## L12 NiPt3 (space group Pm-3m)
DFT (r2SCAN) results
remark: not the ground state
volume: 14.3 Å3/atom

## LuScSi2O7 (space group C2)
DFT-PBE results
remark: doubtful: it includes the strain energy of another functional's geometry
E_form: -3.18 eV/atom

## indium gold antimonide (InAuSb2) (space group R3m)
PBE+D3(BJ) results
lowest optical phonon frequency at Γ (imaginary shown as negative): 20.58 cm⁻¹

## CuAu-I ordered InGaAs2 (space group P-4m2)
CHGNet 0.3.0 (machine-learned potential) results
volume: 26.7 Å3/atom